diamond(100)-(2×1) with 1 H per dimer carbon (2 per dimer), etch step (*C)2(*CH)CH + NF2(g) → (*C)2(*CH)C• + NHF2(g) (NF2• taking H), 1.01 nm² cell
functional: HSE06-D3(BJ)//r2SCAN+rVV10
remark: this method missed its lab check on barriers; semilocal DFT tends to lower or remove radicals' barriers; the product is barely a minimum
activation energy of the reverse reaction starting from the adsorbed products: 0.03 eV

interfacial Ge dangling bond (Si₂Ge back-bonds) at SiO2 on unstrained Si0.5Ge0.5(001), 0.5 Å into the Si0.5Ge0.5 from interface 2, total charge 0, reaction: Ge• + NH3 → Ge-NH2 + H
functional: HISS
remark: one path at one site in one model; the bonds that change differ from those named; the released atom ends up bonded, not free; not checked against measurements
ETS − EFS: 0.61 eV

α-AlF3(01-12) with one added AlF3 unit, ligand transfer F* + B(CH3)3 → CH3* + BF(CH3)2, which hands CH3 to the added Al atom (originally bonded to 5 F), 1.92 nm² cell
functional: HSE06-D3(BJ)//r2SCAN+rVV10
remark: r2SCAN+rVV10 missed its lab check on barriers; a higher saddle may lie on the way; the saddle covers only a later part of the step; the saddle covers only part of the step
activation energy of the reverse reaction, measured from the adsorbed products: 0.70 eV

hydroxylated β-Ga2O3(010) with 5.8 terminal and 5.8 bridging OH per nm², etch step *Ga + *OH + HI(g) → *Ga-I + H2O(g) (HI turning OH into H2O), 1.37 nm² cell
functional: RPBE//r2SCAN+rVV10
remark: not checked against measurements; a barrierless path may exist; a higher saddle may lie on the way; the saddle covers only a later part of the step; the saddle covers only part of the step
activation energy of the reverse reaction starting from the adsorbed products: 0.12 eV

adsorbate-free zinc-blende ZnS(110) surface, etch step *ZnF + HF(g) → *ZnF-F + H (on 1 S) (HF splitting its H-F bond; once the site has reacted with 1 HF), 1.22 nm² cell
functional: ωB97M-V//r2SCAN+rVV10
remark: not checked against measurements; a barrierless path may exist; a higher saddle may lie on the way; the saddle covers only a later part of the step; the saddle covers only part of the step
Eb,rev: 0.23 eV

an O vacancy near the interface of SiO2 on the polar faces of 4H-SiC, 3.5 Å into the amorphous SiO2 from interface 1, the Si face, (0001), of 4H-SiC against SiO2, total charge 0, reaction: Si-Si + a free H atom → Si• + H-Si, or a bridge of H
functional: r2SCAN+rVV10
remark: one path at one site in one model; the products have a lower arrangement; not checked against measurements
ETS − EFS: 1.99 eV

Si dangling bond backed by three O close to the nitrided-SiO2/Si0.75Ge0.25(110) interface, with Si0.75Ge0.25(110) strained to match Si, 6.1 Å into the amorphous SiO2 from interface 1, total charge 0, reaction: Si• + H2O → Si-OH + H
functional: RPBE
remark: one path at one site in one model; the bonds that change differ from those named; only one step of a longer route, starting from an intermediate; the products have a lower arrangement; not checked against measurements
ETS − EFS: 0.61 eV

a-Si3N4 with 4.3 NH2/nm² and 4.3 NH/nm², etch step (*N)2SiF2 + HCl(g) → (*N)SiClF2 + *NH (HCl breaking the Si-N back bond; once the site has reacted with 1 HF), at the Si that starts bonded to F at 1.59, F at 1.60, N at 1.71 and N at 1.73 Å, whose 1.71 Å bond breaks, 1.16 nm² cell
functional: RPBE//r2SCAN+rVV10
remark: r2SCAN+rVV10 missed its lab check on barriers; a higher saddle may lie on the way; its edge-sharing tetrahedra may be unusually reactive; one patch of a glass that a learned potential made; one site of one small amorphous model; the saddle covers only a later part of the step; the saddle covers only part of the step; the saddle may be that of another motion; the surface is metastable, as it has a lower form
Ea (reverse): 0.88 eV

GaN(0001), with NH2 on three in four of the top Ga atoms and NH3 on the rest, etch step *Ga + *NH2 + HF(g) + HF(g) → *Ga-F + HF(g) + NH3(g) (HF turning NH2 into NH3, with a second HF as the proton's relay), 1.05 nm² cell
functional: r2SCAN+rVV10
remark: not checked against measurements; a barrierless path may exist; a higher saddle may lie on the way; the polar slab has an unscreened field; the saddle covers only a later part of the step; the saddle covers only part of the step
activation energy of the reverse reaction, measured from the adsorbed products: 0.27 eV

Cl-terminated Ge(111) (one Cl per surface Ge atom), etch step F(g) → F (on the site's own Ge), with none of the surface's bonds parted (the first reaction of F• near the Ge-Ge back bond of (*Ge)3GeCl), 1.25 nm² cell
functional: HSE06-D3(BJ)//r2SCAN+rVV10
remark: this method missed its lab check on barriers; a barrierless path may exist; a state is metallic, and so sensitive to the k-mesh; another bond may react more easily; its electronic state is in doubt; semilocal DFT tends to lower or remove radicals' barriers; the etchant has already bound at the start; the saddle covers only part of the step; the saddle may be that of another motion
Ea (reverse): 0.20 eV

(2×1)-reconstructed Si(100) surface with each dimer atom capped by a single F, etch step F(g) → F (on the site's own Si), with the surface's Si-Si parted (the first reaction of F• near the Si-Si dimer bond of (*Si)2(*SiF)SiF; biaxially strained by -2%), 1.14 nm² cell
functional: RPBE//r2SCAN+rVV10
remark: r2SCAN+rVV10 missed its lab check on barriers; a barrierless path may exist; another bond may react more easily; semilocal DFT tends to lower or remove radicals' barriers; the etchant has already bound at the start; the saddle covers only part of the step; the saddle may be that of another motion
Ea (reverse): 0.59 eV

near-interface N-Si2 dangling bond in the Si4O5N2/Si(001) system, 3.7 Å into the amorphous Si4O5N2 from interface 2, total charge +1, reaction: N-H → bare N + H on a nearby anion
functional: hybrid DFT (HSE06)
remark: one path at one site in one model; the products have a lower arrangement; a carrier stays in the bands, so the reacting atoms have another charge; not checked against measurements
ETS − EFS: 0.35 eV
ΔE = E_final − E_initial: 2.60 eV

F/SiO2(0001) (α-quartz, F coverage 9.7 nm⁻²), etch step (*O)SiF3 + CH3F(g) → *OCH3 + SiF4(g) (CH3F breaking the last Si-O back bond; once the site has reacted with 1 HF), 1.44 nm² cell
functional: RPBE//r2SCAN+rVV10
remark: r2SCAN+rVV10 missed its lab check on barriers; a barrierless path may exist; a higher saddle may lie on the way; other bonds change too; the saddle covers only a later part of the step; the saddle covers only part of the step
activation energy of the reverse reaction starting from the adsorbed products: 3.84 eV

threefold-coordinated Si atom with one dangling bond and three Si neighbours, near the interface between HfSiO4 and Si(001), 0.6 Å into the Si from interface 1, the upper (001) face of Si against HfSiO4, total charge 0, reaction: Si• + HF → Si-F + H
functional: RPBE
remark: one path at one site in one model; the released atom ends up bonded, not free; the climb out of an intermediate well exceeds this barrier; more than one step, with one saddle converged; not checked against measurements
ETS − EFS: 0.36 eV

bare AlAs (001) slab with a c(4×4)β surface reconstruction, reaction AsH2C(CH3)3(g) → AsHC(CH3)3* + H* (dissociative adsorption) at the two atoms of one dimer (bare As and bare As), the dimer is the middle one of its block, 1.28 nm² cell
functional: rev-vdW-DF2//r2SCAN+rVV10
remark: r2SCAN+rVV10 missed its lab check on barriers; other bonds change too
energy barrier of the reverse step: 0.40 eV

Si3≡Si• dangling bond near the SiO2/Si(001) interface, model 3, 0.8 Å into the Si from interface 2, total charge 0, reaction: Si• + HF → Si-F + H
functional: RPBE
remark: one path at one site in one model; the released atom ends up bonded, not free; the products have a lower arrangement; not checked against measurements
ETS − EFS: 1.17 eV
ΔE = E_final − E_initial: -0.25 eV